Calculated properties

Formula & Symmetry & Functional & Calculated band gap [eV] \\
\hline
Ga$_{3}$Ag$_{3}$Te$_{2}$O$_{12}$ & Ia-3d & HSE & 1.73 \\
3R-MoS$_{2}$ & - & rev-vdW-DF2 & 0.86 \\
PdTeO$_{4}$ & Cmmm & r²SCAN & 0.00 \\
AlGa$_{4}$Be$_{3}$Si$_{3}$BN$_{12}$ & Pc & HSE & 5.63 \\